{"compound": "Cu2SiO3", "space_group": "Cmc21", "method": "an NMR calculation (GIPAW in r2SCAN-L)", "maximum ²⁹Si NMR span Ω [ppm]": 56}